Simulation summary

Formula; Symmetry; Case; Theory; Remark; e²qQ/h for ¹⁷O [MHz]; Atomic spin population (Voronoi partitioning) [electrons]
monoclinic hafnium oxide; -; silicon on the hafnium site complexed with an oxygen self-interstitial, charge -1, spin 1/2, about C1 symmetry, nucleus: O with 3 Hf at 2.09 to 2.15 Å, 4.45 Å from the atom with the most spin; r2SCAN on HSE06 geometries; this charge is never the stable one; 0.99; 0.017
α-quartz silica; P3₂21; carbon on the silicon site complexed with interstitial copper, charge 0, spin 1/2, about C2 symmetry, nucleus: O with 2 Si at 1.61 Å, 3.14 Å from the atom with the most spin, mean of 2 alike; r2SCAN on HSE06 geometries; -; -5.20; 0.003